aniline adsorbed on diamond(100)-(2×1), with one H on each dimer atom, intact molecule, surface coverage 0.99 nm^-2
functional: ωB97M-V//r2SCAN+rVV10
remark: not checked against measurements
adsorption energy (negative if bound): -0.60 eV

MoCl5 adsorbed on Si(111), with one H on each top Si atom, coverage 0.87 per nm², intact
functional: rev-vdW-DF2//r2SCAN+rVV10
remark: not checked against measurements; the gap nearly closes, so it's sensitive to the cell and method
adsorption energy (negative if bound): -0.49 eV

C2H6 adsorbed on amorphous Si3N4 with 4.3 NH2 and 4.3 NH per nm², intact molecule, surface coverage 0.86 nm^-2
functional: HSE06-D3//r2SCAN+rVV10
remark: not checked against measurements; one small patch, and a learned potential made the glass; the surface is metastable, as it has a lower form
adsorption energy (negative if bound): -0.35 eV

fluorinated α-Al2O3(0001) (15.3 bridging F/nm²) with adsorbed W(CO)6, intact molecule, surface coverage 0.73 nm^-2
functional: HSE06-D3//r2SCAN+rVV10
remark: not checked against measurements
adsorption energy (negative if bound): -0.49 eV

SiCl4 on the silanol-free α-quartz SiO2(0001) surface terminated by Si–O–Si bridges, intact molecule, surface coverage 0.70 nm^-2
functional: ωB97M-V//r2SCAN+rVV10
remark: not checked against measurements
adsorption energy (negative if bound): -0.38 eV

O2 on Cp-precovered Ru(0001) (1.3 Cp/nm²), A = 1.59 nm²
functional: r2SCAN+rVV10//rev-vdW-DF2
remark: the same calculation in rev-vdW-DF2 missed its lab check on clean surfaces; an adsorbed state may be short-lived; it may split as it lands
adsorption energy (negative if bound): -2.32 eV

SO2 precursor or reactant on an unpassivated monoclinic HfO2(-111) surface, intact molecule, surface coverage 0.76 nm^-2
functional: ωB97M-V//r2SCAN+rVV10
remark: not checked against measurements
adsorption energy (negative if bound): -2.56 eV

TiCpCl3 adsorbed on Al-terminated γ-TiAl(110)
functional: rev-vdW-DF2
remark: this method missed its lab check
adsorption energy (negative if bound): -0.93 eV
formation energy (against Ti(s), CH4(g), HCl(g) and H2(g)): 0.21 eV

adsorbed C2H2 on unpassivated Ge(100) with a p(2×2) buckled-dimer reconstruction, intact molecule, surface coverage 0.78 nm^-2
functional: ωB97M-V//r2SCAN+rVV10
remark: the same calculation in r2SCAN+rVV10 missed its lab check
adsorption energy (negative if bound): -1.99 eV

Si2Cl6 adsorbed on bare Mo(110), coverage 0.89 per nm², intact
functional: vdW-DF2
remark: the same calculation in r2SCAN+rVV10 missed its lab check; at best metastable, as a reacted form is lower in r2SCAN+rVV10
adsorption energy (negative if bound): -0.49 eV

Br2 adsorbed on Si-terminated tetragonal MoSi2(112)
functional: r2SCAN+rVV10//rev-vdW-DF2
remark: the same calculation in rev-vdW-DF2 missed its lab check
adsorption energy (negative if bound): -1.57 eV
formation energy (against HBr(g) and H2(g)): -0.52 eV